Calculated properties

Task: estimate the revPBE+D3(BJ) result for a neutral Bi-on-Sb antisite in BiSbSe3 [R3m] (-0.5% biaxial (0001) strain, 35-atom supercell, elemental reference states) (remark: doubtful: it includes the strain energy of another functional's geometry).
Answer: energy of formation -0.39 eV

Q: What does RPBE give for L10 AgAu [P4/mmm]?
A: The K_0 is 91 GPa.

Task: estimate the DFT (PBEsol) result for a neutral Ga vacancy in SrGa2Se4 [Cccm] (28-atom cell, from the pure elements).
Answer: energy of formation 3.72 eV

Q: What does PET-OMAD-S (machine-learned potential) give for a neutral Cu vacancy (8-fold site) in BaCu3Ga4 [P4/mmm] (supercell size: 32 atoms, reference: pure elements)?
A: The energy of formation is 0.78 eV.

Task: estimate the DFT (PBE) result for a neutral Ta vacancy in M'-yttrium orthotantalate (supercell size: 24 atoms, reference: pure elements).
Answer: energy of formation 17.19 eV

Q: What does PET-OMAD-S (machine-learned potential) give for the (010) face of Ge5S2Te3 [Cm] (film thickness 6.0 Å)?
A: The surface energy per unit area is 0.48 J m-2.

Q: What does RPBE give for In2GaAlSb2As2 [Pmm2]?
A: The atomic volume is 30.6 Å3/atom.

Q: What does DFT (PBE) give for Cd5SSe2Te2 [R3m]?
A: The unit-cell edge length a is 4.470 angstrom, the c lattice constant is 54.80 angstrom, the theoretical density is 5.291 g/cm³, the ⟨d_NN⟩ is 2.687 angstrom and the min. internuclear distance is 2.564 angstrom.

Task: estimate the DFT (PBEsol) result for a Sc dopant on a Hf site in Hf3InN4 [Pm-3m] (1 of 24 replaced) (remark: doubtful).
Answer: substitution energy -1.04 eV

Task: estimate the DFT (PBEsol) result for the (010) surface of Nb2O5 [Pmmn] (12.9 Å film).
Answer: surface energy per unit area 0.71 J m-2

Task: estimate the revPBE result for the (111) face of Pr (praseodymium) [Fm-3m] (film thickness 5.2 Å) (remark: doubtful: it includes the strain energy of another functional's geometry).
Answer: surface energy per unit area 0.67 J m-2

Task: estimate the DFT (PBE) result for the (100) face of Ge4Si [C2/m] (5.8-Å-thick slab passivated with hydrogen).
Answer: EA 3.40 eV

Task: estimate the DFT (PBEsol) result for a neutral O vacancy (site 1 of 2) in Pb3O4 (trilead tetraoxide) [P42/mbc] (supercell size: 28 atoms).
Answer: avg. 1NN radial relaxation around the defect (+ outward, − inward) 0.059 angstrom and maximum host-atom displacement 0.389 angstrom

Q: What does DFT (PBEsol) give for the (001) face of FeNi2 [P2/m] (film thickness 18.1 Å)?
A: The vacuum work function is 5.14 eV.

Q: What does PET-OMat-S (machine-learned potential) give for an isolated sheet of CrSBr (chromium thiobromide) [Pmmn] (1L nanosheet) (remark: doubtful: it includes the strain energy of another functional's geometry)?
A: The formation energy per atom is -0.84 eV/atom.

Q: What does MACE-MPA-0 (machine-learned potential) give for NaTa2O6 [Fd-3m]?
A: The Poisson's ratio (Hill) is 0.238, the speed of sound (longitudinal, polycrystalline) is 5.526 km s⁻¹, the shear sound speed (polycrystalline) is 3.241 km s⁻¹ and the elastic Debye temperature θ_D is 418.3 K.